When Sc4Mn4SiGe3 (Pm) is calculated with DFT-PBEsol (remark: not the ground state), the net magnetic moment μ is 0.62 μB per atom.
When orthorhombic AgLiBi2Ba2S2Se4 (Amm2, No. 38) is calculated with PET-OMAD-S+D3(BJ) (machine-learned potential), the volume is 24.4 Å³ per atom.
We ran DFT-r2SCAN on orthorhombic ordered Y2PTe0.25Se0.75 (Imm2, No. 44) and found that its calculated Eg is 0.00 eV.
When the (110) surface of cubic intermetallic TaVRuAl (F-43m, No. 216) (4.4 Å film) is calculated with DFT-r2SCAN, the avg. NN distance rNN is 2.535 Å, the distance between the top and bottom atomic planes of the slab is 2.402 Å and the closest atom–atom distance is 2.444 Å.
We ran DFT-HSE06 on the (110) surface of tetragonal titanium tantalum germanide (Ti2TaGe) (P4/mmm, No. 123) (9.4 Å film) and found that its density of states within about 0.2 eV of the Fermi energy is 0.620 states/eV per atom.
When tetragonal intermetallic ScZnIn2 (P4/mmm, No. 123) is calculated with DFT (LDA), the density of states within about 0.4 eV of the Fermi energy is 0.401 states/eV per atom.
We ran DFT-r2SCAN on ScCu2O4 (C2/c) and found that its spin polarisation in the vicinity of the Fermi level is 89.42 % and its maximum local spin moment is 0.349 μ_B.
When TiCuAl (P-6m2) is calculated with r²SCAN+rVV10, the volume is 14.5 Å³ per atom.
When the (100) surface of tetragonal intermetallic SrLa4Pt4 (I4/m, No. 87) (14.3 Å film) is calculated with DFT-HSE06, the electron work function is 2.92 eV.
We ran DFT-HSE06 on a Fe_Sn center (site 1 of 2) in rhombohedral tin sulfide (SnS2) (R-3m, No. 166) (1 in 12) (remark: doubtful: it includes the strain energy of another functional's geometry) and found that its substitution energy is 1.62 eV.
When orthorhombic ordered Cd0.5Hg0.5Se0.5Te0.5 (Pmc2_1, No. 26) is calculated with DFT-HSE06, the calculated direct band gap is 0.656 eV.
We ran SOGGA on the (11-20) surface of rhombohedral ordered In0.4Ga0.6As0.2Sb0.8 (R3m, No. 160) (4.4 Å film) and found that its EA is 3.76 eV.
When a Co_Ni center in cubic nickel aluminum germanide (NiAlGe) (F-43m, No. 216) (1 in 8) is calculated with vdW-DF-cx (remark: doubtful: it includes the strain energy of another functional's geometry), the substitution energy is 0.34 eV.
When Se substituting for S in RbKS (Pnma) (1 in 8) is calculated with r²SCAN+rVV10, the calculated widest gap in the density of states around EF is 2.848 eV and the calculated gap between the highest occupied and lowest unoccupied levels is 2.848 eV.
When the (100) surface of tetragonal thallium gallium selenide (TlGaSe2) (I4/mcm, No. 140) (15.9 Å film) is calculated with DFT-HSE06, the EA is 4.97 eV.
When cubic manganese zinc gallium oxide (MnZnGa4O8) (F-43m, No. 216) is calculated with BEEF-vdW, the calculated Eg is 0.64 eV.
When Y6SnP2S3 (P-1) is calculated with DFT-HSE06, the density of states within about 0.4 eV of the Fermi energy is 0.258 states/eV per atom.
We ran PET-MAD-S 1.6 (machine-learned potential) on monoclinic intermetallic Y2Cu3Ga2 (C2/m, No. 12) and found that its volume is 17.8 Å³ per atom.
When trigonal scandium aluminum silicide (ScAl2Si2) (P-3m1, No. 164) is calculated with DFT-r2SCAN, the volume is 18.4 Å³ per atom.
We ran DFT-PBEsol on the (110) surface of tetragonal intermetallic Fe2CoPd3 (P4/mmm, No. 123) (3.7 Å film) and found that its net magnetic moment μ is 1.56 μB per atom.
We ran DFT-r2SCAN on an Ag_Pb center in rhombohedral lead hafnium oxide (PbHfO3) (R3c, No. 161) (1 in 6) and found that its substitution energy is 3.30 eV.
When orthorhombic scandium cobalt phosphide (ScCoP) (Pnma, No. 62) is calculated with DFT-HSE06, the density of states within about 0.4 eV of the Fermi energy is 0.477 states/eV per atom.
When orthorhombic titanium aluminum oxide (TiAlO3) (Pnma, No. 62) is calculated with WC (remark: doubtful: it includes the strain energy of another functional's geometry), the mixing energy relative to Al2O3 and Ti2O3 in the Pbcn structure is 61.40 meV atom⁻¹.
We ran BEEF-vdW on monoclinic Ga3PAs2 (Pm, No. 6) and found that its calculated widest gap in the density of states around EF is 0.472 eV and its calculated gap between the highest occupied and lowest unoccupied levels is 0.472 eV.
When the (100) surface of tetragonal intermetallic ZrPd2Cu (I4/mmm, No. 139) (5.9 Å film) is calculated with BEEF-vdW, the calculated Eg is 0.00 eV.
When ScAgZrS4 (Imma) is calculated with DFT-r2SCAN, the unit cell dimension a is 7.593 Å, the lattice constant b is 7.597 Å and the cell parameter along the c axis is 10.73 Å.
We ran HSE06+D3(BJ) on an isolated sheet of monoclinic Sn2HfS4Se2 (C2/m, No. 12) (2 layers) and found that its calculated Eg is 1.28 eV.
When monoclinic cobalt hafnium germanide (Co2Hf3Ge4) (C2/m, No. 12) is calculated with DFT-r2SCAN (remark: without LO-TO splitting), the highest phonon wavenumber at q = 0 (without LO–TO splitting) is 311 cm^-1.
We ran DFT (LDA) on Bi substituting for Se (site 3 of 7) in Zr2Pt2SSe7 (P3m1) (1 in 21) (remark: doubtful: it includes the strain energy of another functional's geometry) and found that its substitution energy is 2.36 eV.
We ran rMS-RPBEl on a Hf_La center in tetragonal intermetallic CaLa2Cu3 (P4/mmm, No. 123) (1 in 8) and found that its density of states within about 0.4 eV of the Fermi energy is 0.782 states/eV per atom.
We ran DFT-r2SCAN on a Zn_Ga center in monoclinic chromium gallium fluoride (CrGaF4) (C2/c, No. 15) (1 in 6) and found that its unit cell dimension a is 12.39 Å, its lattice constant b is 4.954 Å, its cell parameter along the c axis is 5.425 Å, its ⟨d⟩ from the doped site to its 4 NNs is 1.927 Å and its per-atom volume change ΔV/V0 is 1.062 %.
When orthorhombic intermetallic TiTa (Cmmm, No. 65) is calculated with DFT-r2SCAN, the density of states within about 0.2 eV of the Fermi energy is 1.560 states/eV per atom.